According to HSE06, a C dangling bond (backed by three Si, a C adatom over a second-layer C) near the interface of SiO2 on the polar faces of 4H-SiC (0.5 Å into the amorphous SiO2 from interface 1, the Si face, (0001), of 4H-SiC against SiO2, total charge 0, reaction: C• + H2 → C-H + H) (remark: one path at one site in one model; this method missed its lab check) has a total-energy change from separated reactants to separated products of -0.12 eV.
According to r2SCAN+rVV10, one Ar atom in amorphous Ga2O3 (at one cell's lowest site, centred 1.28 Å from the nearest atom of the undisturbed glass, closest contact Ar to O 2.69 Å, at rest) (remark: a learned potential made the glass; bonds of the glass change) has a highest harmonic normal-mode frequency of the gas species with the glass network fixed of 210 cm^-1, a guest harm. vib. freq. (2nd highest, glass fixed) of 120 cm^-1 and a harmonic wavenumber ν̃ of the 3rd highest guest mode in a rigid glass matrix of 90 cm^-1.
At the HSE06 level, Al_Si near the Si$_3$N$_4$/Al$_{0.25}$Ga$_{0.75}$N polar-face interfaces (1.7 Å inside a-Si$_3$N$_4$, from interface 1, the metal face (0001) of Al$_{0.25}$Ga$_{0.75}$N against Si$_3$N$_4$, at a 4-fold N-coordinated site) (remark: one site in one model) shows a spin-only total magnetic moment of the supercell, charge state +1 of 0.00 Bohr magnetons, an Al–N bond length, the shortest bond of the Al atom, in charge state +1 of 1.764 angstrom and an intrinsic atomic orbital charge, Al atom, q = +1 of 1.17 e.
At the PW6B95-D3(BJ)//ωB97X-D3(BJ) level, the ligand-exchange pathway from Ti(CH$_3$)Cl$_3$ + AlH(CH$_3$)$_2$ to TiH(CH$_3$)Cl$_2$ + Al(CH$_3$)$_2$Cl in the gas phase (remark: not checked against measurements) shows a heat of reaction ΔH at 298 K of 20.1 kJ/mol.
At the r2SCAN molecular dynamics level, a recoiling Hf atom in HfO$_2$ (baddeleyite-type P2_1/c (a < b < c, β = 99°), 7-fold coordinated by O, 192 atoms, T = 0 K, PKA direction [0.39 -0.19 -1], 57° from the direction toward a bonded neighbour, passing 1.2 Å from the O atom 3.5 Å ahead, one run at E$_{PKA}$ = 42.8 eV) (remark: may be off, as a trajectory didn't conserve energy well) shows an elapsed time t at peak PE of 155.6 fs, a distance of the primary knock-on atom (PKA) from its initial position when the potential energy is highest of 3.90 angstrom, a Hf–Hf distance of closest approach in the simulation cell of 2.20 angstrom, a minimum Hf–O distance reached in the cell of 1.61 angstrom and an O–O distance of closest approach in the simulation cell of 1.94 angstrom.
At the HSE06 level, monoclinic (P21/c) Hf0.75Zr0.25O2 with Gd on 12.5% of the cation sites and compensating vacancies on 3.12% of the O sites (stress-free, one quasi-random Hf21Zr7Gd4O62 cell) (remark: not checked against measurements; 4f levels left out) shows a calculated VBM–CBM gap (counting any defect levels) of 5.2 eV.
According to r2SCAN on r2SCAN+rVV10 geometries, a surface Mo atom (bonded to 10 Mo, and to Si of the adsorbate; 0.1 Å above the adsorbate-free surface's top heavy atom) beside intact adsorbed SiH3 on bare Mo(110) (coverage 0.89 per nm²) (remark: at best metastable, as a reacted form is lower) has an initial-state Bader charge of Mo (no core hole) of 0.08 e and a Mo Bader charge (core-hole state, incl. hole charge) of -0.39 e.
According to LAK ΔSCF on r2SCAN geometries, an O atom (neighbours Ga at 2.00 Å (which has 6 O), In at 2.14 Å (6 O), In at 2.19 Å (6 O), In at 2.25 Å (5 O)) in amorphous In-Ga-Zn-O (In:Ga:Zn = 5:1:3) (quenched structure 6, no defects) (remark: not checked against measurements; a learned potential made the glass) has a ΔE$_B$(O 1s) with respect to the pristine-film O average of 0.04 eV.
According to r2SCAN ΔSCF on r2SCAN+rVV10 geometries, an I atom (bonded to Hf; one of 2 alike) of intact adsorbed HfI4 on bare CoSi$_2$(111) slab whose topmost trilayer is Si–Co–Si (θ = 0.91 nm⁻²) (remark: its lab check passed, but had no case like this; at best metastable, as a reacted form is lower) has a BE(I 3d5/2) relative to the Fermi edge with single-line experimental calibration of 619.28 eV.
According to r2SCAN+rVV10, initially bare Rh(111), after adsorbing 5.4 I per nm² (0.75 nm² cell) (remark: r2SCAN+rVV10's magnetism here may be an artefact; this method missed its lab check on level shifts) has a WF of 4.34 eV and a Δφ vs. the unmodified surface of -0.90 eV.
According to TASK on r2SCAN geometries, InGaZnO4 (R3m) with Mn on 11.1% of the Zn sites (1.4×10²¹ cm⁻³) (crystal with Ga and Zn in separate layers, periodic array of neutral dopants, at the undoped r2SCAN lattice, no spin-orbit coupling) (remark: not checked against measurements; the valence band edge is ill-defined) has a calculated mean energy of the second-lowest majority-spin Mn d level in the gap above the valence band edge of 1.06 eV, a calculated bottom of the second-lowest majority-spin Mn d level in the gap (above the valence band edge) of 1.01 eV, a calculated top of the second-lowest majority-spin Mn d level in the gap (above the valence band edge) of 1.12 eV, a second-lowest majority-spin Mn-d gap level occupancy of 100 % and a share on Mn of the second-lowest majority-spin Mn d level in the gap of 65 %.
At the DD-r2SCAN level, Sb on In's site in zinc-blende InP (F-43m) (net spin 1 μB at charge +1 and 0 μB at charge 0) shows a (+/0) charge transition level above the VBM of 1.18 eV and a (+/0) charge transition level below the CBM of 0.30 eV.
According to optB86b-vdW, a bilayer of GaSe-type In2SeTe (Se-In-In-Te from the bottom) in AbbA BccB stacking (site order: bottom to top, uppercase = anion) (remark: not checked against measurements) has a change in electrostatic potential from the bottom vacuum to the top vacuum of 481.7 mV, an interlayer shear mode frequency in the rigid-layer approximation of 13.3 cm^-1 and an interlayer breathing mode frequency in the rigid-layer approximation of 21.9 cm^-1.
At the HSE06 ΔSCF level, an O atom (bonded to 1 H at 1.00 Å, 1 Ga at 1.87 Å and 1 In at 2.13 Å; bonded to the added H; 2.5 Å into the amorphous InGa3Zn2O8 from the interface) at a Ga vacancy with added H (charge -2; 3.0 Å into the amorphous InGa3Zn2O8 from the interface) in a stack of a-HfO$_2$ on a-InGa$_3$Zn$_2$O$_8$ (remark: atoms' shifts narrowly missed their lab check; one small model of the interface; includes a wider rearrangement of the stack; an unsure alignment) shows an E$_B$(O 1s, with defect) − E$_B$(O 1s, same atom without defect) of 1.26 eV.
At the PW6B95-D3(BJ)//ωB97X-D3(BJ) level, vapor-phase SiF$_2$ insertion into a bond of InF$_3$ producing In(SiF$_3$)F$_2$ shows a heat of reaction ΔH at 298 K of -278.5 kJ/mol.
According to PBEsol on HSE06 geometries, Ni$_{\mathrm{i}}$ in alpha-Al$_2$O$_3$ (charge +1, spin 1/2, about Ci symmetry, nucleus: Al with 6 O at 1.83 to 2.03 Å, 2.81 Å from the atom with the most spin, mean of 2 alike) (remark: the isotropic part lacks core polarization) has an isotropic hyperfine parameter a for ²⁷Al of -1.34 MHz and an axial part b of the aluminum-27 hyperfine interaction (A∥ = A$_{iso}$ + 2b) of 0.80 MHz.
At the optB88-vdW on rev-vdW-DF2 geometries level, an ordered monolayer of C6H6O (R-OH → RO* + H*, R = phenyl, H* on a surface anion) on bare monoclinic ZrO$_2$(001) substrate (surface density 2.48 molecules per nm², 2 in each cell) (remark: not checked against measurements; the surface may rebuild to a lower form) shows a reaction energy per molecule relative to the uncoated surface and gas-phase molecules (negative = favorable) of -2.28 eV.
At the HSE06 level, hydrogen interstitial (H_i) in a-In-Sn-Zn-O with In:Sn:Zn = 4:1:1 (Δμ = 0 relative to ½H$_2$, E$_F$ = CBM, sample 6 with 150 atoms) (remark: a learned potential made the glass; not checked against measurements) shows a minimum formation energy among the sites for charge +1 of -1.63 eV, a formation energy E$_f$ at the most favorable site for charge -1, with the -1 state restricted to the hydride of 1.41 eV and a formation energy E$_f$ at the most favorable site for OH with two neighboring trapped electrons at charge -1 of 0.38 eV.
According to harmonic transition-state theory on r2SCAN+rVV10//rev-vdW-DF2, the reaction SiH4* + Cl* → SiH3* + HCl* on Ru/Si-terminated CsCl-type RuSi(110) precovered with 7.2 Cl per nm² (A = 0.97 nm²) (remark: the same calculation in rev-vdW-DF2 missed its lab check on clean surfaces' barriers; the surface itself rearranges; the layer rearranges into a higher form than its reference, and a lower one may exist) has a log10 of the forward rate coefficient in s⁻¹ per surface site at 200 °C, for unit coverages of the reactants of 5.2, a log10 of the forward rate coefficient in s⁻¹ per surface site at 300 °C, for unit coverages of the reactants of 6.7 and a log10 of the forward rate coefficient in s⁻¹ per surface site at 400 °C, for unit coverages of the reactants of 7.6.
According to r2SCAN+rVV10, the reaction Si-CH3 + H2S → Si-SH + CH4 of one molecule with one Si-CH3 bond in methyl-terminated OSG (SiCOH) with Me/Si ≈ 0.33 (Si$_{30}$C$_{10}$O$_{55}$H$_{30}$ cell) (one bond chosen as representative, 1.84 Å long, coordination 3 O + 1 C at the attacked Si and 3 H + 1 Si at the leaving C, angles to the bond at that C 107°, 113°, 114°) (remark: not checked against measurements; the glass is a bond-switching model) has an E(pre-reaction complex) − E(empty glass) − E(free molecule) of -0.42 eV.
At the LAK with a full core hole on r2SCAN geometries level, an O atom (neighbours Zn at 1.94 Å (which has 4 O), Zn at 1.97 Å (4 O), Zn at 1.98 Å (4 O), Zn at 2.05 Å (3 O); 2.85 Å from the defect) at an O vacancy (charge 0; the missing O was bonded to 4 Zn; nearest metals Zn at 1.3 Å, Zn at 1.7 Å, Zn at 1.8 Å, Zn at 2.9 Å and Zn at 3.5 Å) in a-GaZnO (Ga:Zn = 1:5) (broadened by 1 eV, energy scale aligned to the experimental peak of ZnO) (remark: not checked against measurements; a learned potential made the glass) shows an O K-edge σ$_{abs}$ at peak 1 of 2 of 1.21 Mb and a cross section at the 2nd of 2 maxima in the O K-edge NEXAFS of 0.53 Mb.
At the r2SCAN-D4//ωB97X-D3(BJ) level, the reactant complex of the gas-phase ligand exchange MoOF4 + Al(N(CH3)2)3 → MoO(N(CH3)2)F3 + Al(N(CH3)2)2F (total electron spin 0) (remark: not checked against measurements) shows a H(298 K) − ΣH(free reactants, 298 K) of -114.4 kJ/mol.
According to DD-PBE0 on HSE06 geometries, Fe on Mg's site in MgO (Fm-3m) (charge +1, spin 5/2, about Oh symmetry, nucleus: Fe with 6 O at 2.05 Å, part of the defect and with the most spin) has a Voronoi spin population of the atom of 4.332 electrons.
According to DD-r2SCAN, the Si$_{\mathrm{Ga}}$-V$_{\mathrm{Ga}}$ associate in GaAs (lowest formation energy configuration for each q) has a relaxation volume for q = -2, E$_F$ at the VBM of -17.6 Å^3, a charge-state -2 relaxation volume, Fermi level pinned to the conduction band edge of -54.1 Å^3, a minimum dE_f/dε over defect orientations for biaxial tensile strain in the (001) plane, q = -2, E$_F$ at the VBM of 82 meV/%, a largest (most positive) strain derivative of the formation energy among defect orientations, (001) biaxial tension, charge state -2, Fermi level at the valence band maximum of 100 meV/%, a strain derivative of the defect formation energy for uniaxial stress along [110] (tensile strain positive), charge state -2, E$_F$ at the VBM, minimum over defect orientations of 35 meV/% and a formation energy change per unit tensile strain under [110] uniaxial stress, highest value over orientations, q = -2, E$_F$ at the valence band maximum of 50 meV/%.